## the reaction Ru(Cp)* + O* → Ru* + cyclo[CH(O)CHCHCHCH]* on Ru(10-11)
optB88-vdW//rev-vdW-DF2 results
remark: this method puts whole depositions too far uphill
reaction energy (each species adsorbed separately): 1.12 eV